{"compound": "tetragonal AlInP2(001) [zincblende (100)] with a tetragonal MgSiAs2(001) overlayer, fit 3", "method": "r2SCAN+rVV10 with HSE06 band edges", "remark": "not checked against measurements", "CBO (MgSiAs2 − AlInP2) [eV]": -0.06}
{"compound": "cubic Cu2O(110) with a tetragonal PbBrF(001) overlayer", "method": "r2SCAN+rVV10 with HSE06 band edges", "remark": "this method missed its lab check", "CBO (PbBrF − Cu2O) [eV]": -1.60}
{"compound": "cubic AlP(110) with an orthorhombic TlI(001) overlayer", "method": "r2SCAN+rVV10 with HSE06 band edges", "remark": "this method missed its lab check", "CBO (TlI − AlP) [eV]": -0.40}
{"compound": "cubic PbSe(100) with a cubic MgTe2(100) overlayer", "method": "r2SCAN+rVV10 with HSE06 band edges", "remark": "this method missed its lab check", "CBO (MgTe2 − PbSe) [eV]": 0.76}
{"compound": "rhombohedral CrGeTe3(0001) with a cubic Tl2PtCl6(111) overlayer", "method": "r2SCAN+rVV10 with HSE06 band edges", "remark": "this method missed its lab check", "CBO (Tl2PtCl6 − CrGeTe3) [eV]": -0.13}
{"compound": "cubic PbS(100) with a tetragonal Ba2SnO4(001) overlayer", "method": "r2SCAN+rVV10 with HSE06 band edges", "remark": "this method missed its lab check", "CBO (Ba2SnO4 − PbS) [eV]": 1.54}
{"compound": "cubic GaP(110) with a tetragonal Bi2O2Se(103) overlayer", "method": "r2SCAN+rVV10 with HSE06 band edges", "remark": "this method missed its lab check", "CBO (Bi2O2Se − GaP) [eV]": -1.56}
{"compound": "cubic MgO(100) with a rhombohedral GeSb2Te4(0001) overlayer", "method": "r2SCAN+rVV10 with HSE06 band edges", "remark": "this method missed its lab check", "CBO (GeSb2Te4 − MgO) [eV]": -4.75}
{"compound": "orthorhombic ZrO2(100) with a tetragonal CaO2(001) overlayer", "method": "r2SCAN+rVV10 with HSE06 band edges", "remark": "this method missed its lab check", "CBO (CaO2 − ZrO2) [eV]": 0.29}
{"compound": "cubic PbSe(111) with a tetragonal CaMoO4(112) overlayer", "method": "r2SCAN+rVV10 with HSE06 band edges", "remark": "this method missed its lab check", "CBO (CaMoO4 − PbSe) [eV]": 0.07}
{"compound": "orthorhombic BiInO3(010) with a tetragonal Cu2HgSiTe4(110) overlayer", "method": "r2SCAN+rVV10 with HSE06 band edges", "remark": "this method missed its lab check", "CBO (Cu2HgSiTe4 − BiInO3) [eV]": -1.59}
{"compound": "P-3m1 HfS2(0001) on R-3m Bi2Te2S(0001)", "method": "r2SCAN+rVV10 with HSE06 band edges", "remark": "this method missed its lab check", "CBO (HfS2 − Bi2Te2S) [eV]": 0.27}
{"compound": "monoclinic Bi2Se3O10(11-1) with a trigonal Te(10-10) overlayer", "method": "r2SCAN+rVV10 with HSE06 band edges", "remark": "this method missed its lab check", "CBO (Te − Bi2Se3O10) [eV]": -0.96}
{"compound": "rhombohedral SrUO4(01-12) with a tetragonal Bi2O2Se(101) overlayer", "method": "r2SCAN+rVV10 with HSE06 band edges", "remark": "this method missed its lab check", "CBO (Bi2O2Se − SrUO4) [eV]": -0.28}
{"compound": "tetragonal InGaP2(100) [zincblende (110)] with a tetragonal Bi2O2Te(103) overlayer", "method": "r2SCAN+rVV10 with HSE06 band edges", "CBO (Bi2O2Te − InGaP2) [eV]": -1.32}
{"compound": "orthorhombic BiCuS2(001) with a tetragonal Cu2ZnGeTe4(100) overlayer", "method": "r2SCAN+rVV10 with HSE06 band edges", "remark": "this method missed its lab check", "CBO (Cu2ZnGeTe4 − BiCuS2) [eV]": 0.33}